Crystal  Symmetry  Case  Functional  Remark  Result
YSc2N3  C2/m  zirconium dopant on an yttrium site, 1 of 5 replaced  MACE-MPA-0 (machine-learned potential)  -  ΔE_sub -0.86 eV
InAlSb2  P3m1  neutral In vacancy (site 1 of 3), 36-atom cell  GGA-PBEsol  -  avg. 1NN radial relaxation around the defect (+ outward, − inward) -0.522 angstrom; largest displacement of a host atom 0.534 angstrom
GaAlNAs  P3m1  neutral gallium on the aluminum site, supercell size: 36 atoms  r²SCAN  -  avg. 1NN radial relaxation around the defect (+ outward, − inward) 0.014 angstrom; largest displacement of a host atom 0.028 angstrom
chalcopyrite CuAlS2  I-42d  Ni substituting for Cu, 1 in 8  GGA-PBE  -  net spin magnetization integrated over the cell 1 μ_B; largest on-site spin moment 0.728 μ_B
dolomite-type BaB2TiO6  -  -  HSE  -  computed maximum bandgap in the neighbourhood of the Fermi energy 4.172 eV; computed HOMO-LUMO gap 4.172 eV
TiTaSi4  F222  neutral titanium vacancy defect, 36-atom cell, μi = μi(pure element)  PET-OMAD-S (machine-learned potential)  -  ΔEf 3.96 eV
orthorhombic WP2(010) surface  -  22.4 Å thick  GGA-PBE  -  surface energy σ 1.41 J/m^2
ordered Zr0.25Ti0.75N  Cmmm  -  r²SCAN  -  E_f -1.93 eV/atom
Cu2ZnPbS4  I-4  (100) surface, 13.9 Å film  GGA-PBE  -  average nearest-neighbour interatomic distance 2.311 angstrom; extent of the slab's atomic coordinates along the surface normal 13.71 angstrom; minimum atomic pair distance r_min 2.183 angstrom
ordered Ge0.625Si0.375  P1  neutral silicon vacancy defect (site 1 of 6), supercell size: 32 atoms  GGA-PBE  -  avg. 1NN radial relaxation around the defect (+ outward, − inward) -0.133 angstrom; largest displacement of a host atom 0.493 angstrom
HfZr2Ti2N5  C2/m  -  GGA-PBE  -  D(E) averaged from about 0.4 eV below to about 0.4 eV above EF 0.403 states/eV per atom
ilmenite-type MgGeO3  R-3  (11-20) surface, 7.4 Å film  GGA-PBE  -  VBM depth below vacuum 7.00 eV
ordered InSe0.5S0.5  P-6m2  -  PBE+D3(BJ)  -  unit-cell edge length a 3.956 angstrom; unit-cell parameter c 16.36 angstrom
β-Ge3N4  P6_3/m  -  GLLB-SC  -  computed bandgap 3.28 eV
SiPb  P6_3mc  indium dopant on a lead site, 1 of 18 replaced  SevenNet-l3i5 (machine-learned potential)  -  ΔE_sub -0.43 eV
VNbS4(010) surface  Cmmm  16.6 Å thick  GGA-PBEsol  -  average nearest-neighbour interatomic distance 2.303 angstrom; extent of the slab's atomic coordinates along the surface normal 16.18 angstrom; minimum atomic pair distance r_min 2.171 angstrom
BaSnO2  P2_1/c  -  GGA-PBEsol  -  unit-cell edge length a 5.216 angstrom; lattice parameter b 10.93 angstrom; unit-cell parameter c 5.457 angstrom; crystal density 6.157 g/cm3; average nearest-neighbour interatomic distance 2.234 angstrom; conventional-cell β 92.64 deg
ZrMo2N3  Cmc2_1  -  BLYP  doubtful: it includes the strain energy of another functional's geometry  E_f -0.87 eV/atom
Ti3AlN4  P3m1  neutral Li interstitial, 32-atom cell, from the pure elements  GGA-PBEsol  -  ΔEf 1.18 eV
Fe3NiSb3As5  Pm  -  GGA-PBE  -  D(E) averaged from about 0.4 eV below to about 0.4 eV above EF 0.440 states/eV per atom; spin polarization P close to the Fermi level 5.24 %; largest on-site spin moment 0.570 μ_B; energy relative to the composition-weighted average of Fe3NiSb8 and Fe3NiAs8 in their P2/m forms 45.09 meV per atom
Hg2ZnTe3  -  (010) film, ~13 Å thick ({110} of the parent cubic lattice), outermost Te replaced by S  GGA-PBEsol  -  VBM depth below vacuum 5.09 eV
YScInN3  Imm2  -  GGA-PBEsol  -  computed maximum bandgap in the neighbourhood of the Fermi energy 1.109 eV; computed HOMO-LUMO gap 1.109 eV
Hf2Ti4C3N3  Cm  neutral carbon vacancy defect (next to 1 Hf and 5 Ti), supercell size: 36 atoms  GGA-PBEsol  -  D(E) averaged from about 0.4 eV below to about 0.4 eV above EF 0.286 states/eV per atom
Hf2Ti2C3N  R3m  neutral C-on-N antisite, 32-atom cell  GGA-PBEsol  -  avg. 1NN radial relaxation around the defect (+ outward, − inward) -0.011 angstrom; largest displacement of a host atom 0.018 angstrom
SnSi2CGe2  Cm  -  GGA-PBE  -  unit-cell edge length a 12.69 angstrom; lattice parameter b 3.689 angstrom; unit-cell parameter c 5.460 angstrom; crystal density 4.746 g/cm3; average nearest-neighbour interatomic distance 2.155 angstrom; conventional-cell β 114.6 deg
rock-salt CsCl  -  tellurium dopant on a chlorine site, 1 of 16 replaced  GGA-PBEsol  -  net spin magnetization integrated over the cell 1 μ_B; largest on-site spin moment 0.344 μ_B
3R-CuInO2(10-10) surface  -  3.8 Å thick  PBE+U  -  surface energy σ 1.11 J/m^2
ordered ZnSe0.5Te0.5  P3m1  -  GGA-PBE  -  hole effective mass (harmonic mean over directions) 0.195 m₀; G_Hill 23.44 GPa; isotropic Young's modulus in the Voigt–Reuss–Hill (VRH) scheme 60.52 GPa; elastic constant C11 81.31 GPa; elastic constant C12 35.16 GPa
Ga4AlIn3O12  R3  -  DFT-LDA  -  conduction-band effective mass 0.20 m₀
NiAl6  R-3m  (11-20) surface, 7.1 Å film  r²SCAN  doubtful: it includes the strain energy of another functional's geometry  surface energy σ 1.24 J/m^2
Mn2FeGe(100) surface  Ama2  4.2 Å thick  DFT-LDA  doubtful: it includes the strain energy of another functional's geometry  surface energy σ 2.28 J/m^2
In2GaSb3(11-20) surface  P3m1  9.0 Å thick  RPBE+D3  -  VBM depth below vacuum 4.32 eV